Simulation summary

formula, symmetry, system, expt., functional, remark, result
Mg₃HfTi₂Pt₆, #65, -, -, DFT (r2SCAN), -, density 13.21 g/cm³; mean distance to the nearest neighbour 2.734 Å; lattice constant a 4.144 Å; lattice constant b 12.43 Å; lattice constant c 7.404 Å; mean distance from the Pt site to its first shell of neighbours 2.916 Å
SnSe2, P21/c, -, "SnSe2 (trigonal, P-3m1): density 6.01 g/cm³", HSE06+D3, -, density 4.652 g/cm³; mean distance to the nearest neighbour 2.537 Å; lattice constant a 6.714 Å; lattice constant b 8.956 Å; lattice constant c 6.719 Å; β of the conventional cell 102.1 °
Ta2TiWCo8, P-4m2, -, -, DFT (r2SCAN), -, density 11.69 g/cm³; mean distance to the nearest neighbour 2.491 Å; lattice constant a 4.748 Å; lattice constant c 6.710 Å; mean distance from the Ti site to its 16 nearest neighbours 2.820 Å
Fe2Ga2O5, P-3m1, -, -, r2SCAN+rVV10, -, density 5.632 g/cm³; mean distance to the nearest neighbour 1.932 Å; lattice constant a 3.117 Å; lattice constant c 11.60 Å; mean distance from the O site to its first shell of neighbours 2.023 Å
In₄AsSb₃, #25, -, -, DFT (r2SCAN), -, density 5.574 g/cm³; mean distance to the nearest neighbour 2.748 Å
MgSn₂O₃, #99, -, -, rev-vdW-DF2, -, density 4.773 g/cm³; mean distance to the nearest neighbour 2.116 Å; lattice constant a 3.870 Å; lattice constant c 14.39 Å; mean distance from the Mg site to its 4 nearest neighbours 1.993 Å
TlCuTiSe₃, #11, -, -, hybrid DFT (HSE06), -, density 6.594 g/cm³; mean distance to the nearest neighbour 2.596 Å; lattice constant a 8.210 Å; lattice constant b 3.743 Å; lattice constant c 9.864 Å; β of the conventional cell 113.3 °
Y₄Sb₃Te, #25, -, -, DFT (r2SCAN), -, density 5.746 g/cm³; mean distance to the nearest neighbour 3.111 Å; lattice constant a 4.370 Å; lattice constant b 7.415 Å; lattice constant c 7.567 Å; mean distance from the Te site to its 6 nearest neighbours 3.167 Å
Sc4S3, R-3m, -, -, r2SCAN+rVV10, -, density 3.454 g/cm³; mean distance to the nearest neighbour 2.573 Å; lattice constant a 3.611 Å; lattice constant c 35.25 Å; mean distance from the Sc site to its first shell of neighbours 2.586 Å
SnMoGe₂, #26, -, -, DFT (r2SCAN), -, density 7.281 g/cm³; mean distance to the nearest neighbour 2.560 Å; lattice constant a 3.601 Å; lattice constant b 8.344 Å; lattice constant c 5.464 Å; mean distance from the Mo site to its 4 nearest neighbours 2.597 Å
calcium pyrotantalate, #227, "ε_[110] = -1%, uniaxial", -, hybrid DFT (HSE06), -, density 6.503 g/cm³; mean distance to the nearest neighbour 2.046 Å; shortest distance from O to its first shell of neighbours 1.959 Å; longest distance from O to its first shell of neighbours 2.261 Å; mean transverse strain 0.229 %
Hf₂TaB₆, #191, -, -, DFT (r2SCAN), -, density 11.60 g/cm³; mean distance to the nearest neighbour 2.021 Å; lattice constant a 5.399 Å; lattice constant c 3.417 Å; mean distance from the Ta site to its 12 nearest neighbours 2.475 Å
In₆GaAs₇, #146, -, -, DFT (r2SCAN), -, density 5.517 g/cm³; mean distance to the nearest neighbour 2.577 Å; lattice constant a 11.30 Å; lattice constant c 10.47 Å; mean distance from the As site to its 4 nearest neighbours 2.618 Å
Nb₃Mn₅Co₃Zn, #156, -, -, DFT (r2SCAN), doubtful, density 8.269 g/cm³; mean distance to the nearest neighbour 2.507 Å; lattice constant a 4.874 Å; lattice constant c 7.766 Å; mean distance from the Zn site to its 16 nearest neighbours 2.857 Å
Zn₂PbAs₃, #8, -, -, DFT (r2SCAN), -, density 6.249 g/cm³; mean distance to the nearest neighbour 2.493 Å; lattice constant a 7.121 Å; lattice constant b 12.44 Å; lattice constant c 4.157 Å; β of the conventional cell 125.7 °
C6H8Ga2O4, P-1, -, -, rVV10, -, density 2.361 g/cm³; mean distance to the nearest neighbour 1.164 Å; lattice constant a 5.022 Å; lattice constant b 5.077 Å; lattice constant c 8.367 Å; mean distance from the Ga site to its 3 nearest neighbours 1.922 Å
C6H6IAs, P21/m, -, -, HSE06+D3, -, density 2.299 g/cm³; mean distance to the nearest neighbour 1.255 Å; lattice constant a 7.394 Å; lattice constant b 7.100 Å; lattice constant c 7.722 Å; β of the conventional cell 93.90 °
Y4Ga3Sn, Pmm2, -, -, DFT (r2SCAN), -, density 5.717 g/cm³; mean distance to the nearest neighbour 2.876 Å; lattice constant a 4.113 Å; lattice constant b 4.404 Å; lattice constant c 10.96 Å; mean distance from the Y site to its 7 nearest neighbours 3.133 Å
AgZnTe₂, #8, -, -, DFT (PBEsol), -, density 6.181 g/cm³; mean distance to the nearest neighbour 2.634 Å
Hf₂Co₆C, #225, -, -, DFT (PBEsol), -, density 11.86 g/cm³; mean distance to the nearest neighbour 2.048 Å; lattice constant a 7.397 Å; mean distance from the Co site to its first shell of neighbours 1.886 Å
NaScO₂, #194, -, -, DFT (PBEsol), -, density 3.542 g/cm³; mean distance to the nearest neighbour 2.204 Å; lattice constant a 3.144 Å; lattice constant c 10.95 Å; mean distance from the O site to its 6 nearest neighbours 2.283 Å
Cu₆Pb, #166, -, -, DFT (r2SCAN), -, density 10.04 g/cm³; mean distance to the nearest neighbour 2.461 Å; lattice constant a 4.109 Å; lattice constant c 19.97 Å; mean distance from the Pb site to its 8 nearest neighbours 2.781 Å
Co₅Cu₂Al₇, #65, -, -, DFT (PBEsol), -, density 6.206 g/cm³; mean distance to the nearest neighbour 2.451 Å; lattice constant a 4.061 Å; lattice constant b 28.52 Å; lattice constant c 2.822 Å; mean distance from the Co site to its 8 nearest neighbours 2.463 Å
Lu₂AsSb, #166, -, -, DFT (r2SCAN), -, density 8.913 g/cm³; mean distance to the nearest neighbour 2.908 Å; lattice constant a 4.143 Å; lattice constant c 20.55 Å; mean distance from the Lu site to its 6 nearest neighbours 2.944 Å